Calculated properties

Sr2ScNbO6 (C2/m), applied [001]–[010] shear of +3.6% | MACE-MPA-0 (machine-learned potential) | strain energy per atom 3.133 meV atom⁻¹ | τ 2.095 GPa
Ta3Mo3Sb2 (R32) | HISS | computed VBM–CBM gap 0.00 eV